We ran PBEsol on PtCuAl3(11-20) (P3m1) (8.5 Å film) and found that its E_vac − E_F is 4.72 eV. We ran PBEsol on VCr3B3C(010) (Amm2) (4.4 Å film) (remark: doubtful) and found that its E_vac − E_F is 4.57 eV. We ran PBE+D3(BJ) on an isolated sheet of WSTe (R3m) (4 layers) (remark: doubtful) and found that its E_vac − E_F is 5.73 eV. We ran PBE on a Si_Sb center in a sheet of BiSbSeTe2 (1 in 4) (remark: doubtful) and found that its E_vac − E_F is 4.67 eV. When the (100) surface of PdNiGe2 (Pmn21) (3.5 Å film) is calculated with r²SCAN, the E_vac − E_F is 4.98 eV. We ran RPBE on a N_C center in a sheet of C (under +1.5% of biaxial strain in its plane, 12.5% N) (remark: doubtful) and found that its E_vac − E_F is 3.56 eV. When the (11-20) surface of FePt (R-3m) (5.4 Å film) is calculated with PBE, the E_vac − E_F is 4.52 eV. When MnSb(11-20) (P63/mmc) (6.0 Å film) is calculated with r²SCAN, the E_vac − E_F is 4.41 eV.